GGA-PBEsol predicts that Cr2W8Nb3TiTa2 (Pm, monoclinic) has a ΔEf of 0.0 eV per atom.
AM05 predicts that the Na-Bi compound Na3Bi (P-3c1, trigonal) (remark: doubtful: it includes the strain energy of another functional's geometry) has a ΔEf of -0.4 eV per atom. As measured, Na3Bi (P63/mmc) has a formation enthalpy of -190.5 kJ/mol.
GGA-PBEsol predicts that Pt7ZnSi2 (I4/mmm) has a ΔEf of -0.6 eV per atom.
PET-OMAD-S (machine-learned potential) predicts that the Ag-Au-Al compound Ag6Au2Al (Immm, orthorhombic) has a ΔEf of -0.1 eV per atom.
HSE gives the barium tantalum titanium oxide Ba3Ta2TiO9 (P-3m1, trigonal) a ΔEf of -3.1 eV per atom.
rVV10 gives a 2D slab of AgHS (Aem2, orthorhombic) (1-layer slab) a ΔEf of -0.1 eV per atom.
r2SCAN+D3(BJ)-ATM+SOC predicts that the Mg-Au-Ag compound Mg2AuAg (Fm-3m, cubic) has a ΔEf of -0.4 eV per atom.
r2SCAN-L gives the vanadium nickel germanide VNi2Ge (P2_1/m, monoclinic) (remark: doubtful: it includes the strain energy of another functional's geometry) a ΔEf of -0.2 eV per atom.
r²SCAN predicts that Sn2Ir6GeB6 (Fmmm, orthorhombic) has a ΔEf of -0.1 eV per atom.
SevenNet-0 (machine-learned potential) predicts that the copper tantalum niobium oxide Cu3TaNbO8 (P1, triclinic) (remark: not the ground state) has a ΔEf of -1.7 eV per atom.
BEEF-vdW predicts that L12 Pd3V (remark: doubtful: it includes the strain energy of another functional's geometry) has a ΔEf of -0.2 eV per atom.
r2SCAN+D3(BJ) gives Ba3V4O13 (C2/c) (remark: doubtful: it includes the strain energy of another functional's geometry) a ΔEf of -2.9 eV per atom.
GGA-PBEsol gives the Sc-Ni-Al compound ScNiAl2 (Cmcm, orthorhombic) a ΔEf of -0.7 eV per atom.
r2SCAN+D3(BJ) predicts that a 2D slab of As2SSe2 (R-3m, rhombohedral) (1-layer slab) has a ΔEf of -0.1 eV per atom.
r²SCAN predicts that Ga2SiSe (I-42d, tetragonal) has a ΔEf of -0.3 eV per atom.
r²SCAN predicts that Ti3Hf3GeSi2 (P-62m, hexagonal) has a ΔEf of -0.8 eV per atom.
SOGGA gives the strontium tin sulfide Sr5SnS6 (C2/m, monoclinic) a ΔEf of -1.8 eV per atom.
PET-MAD-S 1.6 (machine-learned potential) predicts that Ba6Mg6In4GaGe (P-62m) has a ΔEf of -0.4 eV per atom.
PET-OMAD-S+D3(BJ) (machine-learned potential) predicts that TeS (C2, monoclinic) (remark: doubtful: it relaxed to a cell whose proportions differ from the given one's by over 8%) has a ΔEf of -0.1 eV per atom.
vdW-DF predicts that Au2AsPO8 (P-4, tetragonal) has a ΔEf of -1.0 eV per atom.
LDA gives the barium tungsten iron phosphide BaWFeP2 (I-4m2, tetragonal) (remark: doubtful: it includes the strain energy of another functional's geometry) a ΔEf of -0.7 eV per atom.
HSE predicts that the Au-Cu compound Au3Cu (I4/mmm, tetragonal) (remark: doubtful: it includes the strain energy of another functional's geometry) has a ΔEf of 0.0 eV per atom. When Au3Cu (phase not stated) is measured, the formation enthalpy is -16.1 kJ/mol (298 K).
SevenNet-0 (machine-learned potential) predicts that Na2ThAg2Se4 (C2/m) has a ΔEf of -1.0 eV per atom.
SevenNet-l3i5 (machine-learned potential) predicts that Ag4Cs2BrCl5 (Amm2, orthorhombic) has a ΔEf of -1.0 eV per atom.